DFT results

* NiAs-type titanium(II) selenide [P63/mmc], Pb on the Ti site, 1 in 18: DFT (PBEsol) substitutional energy 4.1 eV
* Sr3Mn2FeO9 [P3m1], Na substituting for Sr (site 2 of 3), 1 in 9: DFT (LDA) (remark: doubtful: it includes the strain energy of another functional's geometry) substitutional energy 4.5 eV
* hexagonal GaTe [P63/mmc], Mn substituting for Te, 1 in 16: r2SCAN+rVV10 (remark: doubtful: it includes the strain energy of another functional's geometry) substitutional energy 2.8 eV
* In8N3As5 [Pmm2], Si on the As site (site 1 of 3), 1 in 10: PET-MAD-S 1.6 (machine-learned potential) substitutional energy 1.7 eV
* GaPSe4 [P-42c], Te on the Se site, 1 in 32: rVV10 (remark: doubtful: the cell isn't fully relaxed) substitutional energy 0.4 eV
* LaCrP2O8 [P-3], Ge substituting for P, 1 in 6: r2SCAN+rVV10 substitutional energy 4.7 eV
* Pt3B [P6322], C substituting for B, 1 in 6: DFT (PBEsol) (remark: doubtful) substitutional energy 2.2 eV
* CuHf2Bi3 [P-4m2], Hg on the Cu site, 1 in 4: hybrid DFT (HSE06) (remark: doubtful: it includes the strain energy of another functional's geometry) substitutional energy 0.0 eV
* WMo2Se2Te4 [P-6m2], Sb on the W site, 1 in 4: hybrid DFT (HSE06) (remark: doubtful: it includes the strain energy of another functional's geometry) substitutional energy 3.4 eV
* TaCoSi [Pnma], Hf on the Ta site, 1 in 8: hybrid DFT (HSE06) substitutional energy -0.2 eV
* LaIrAl6 [P4/mmm], Ge on the Al site (9-fold site), 1 in 24: TM (remark: doubtful: it includes the strain energy of another functional's geometry) substitutional energy 0.2 eV
* α-elemental tin [Fd-3m], Lu at a substitutional site, 1 in 32: PET-OMat-S (machine-learned potential) substitutional energy 0.6 eV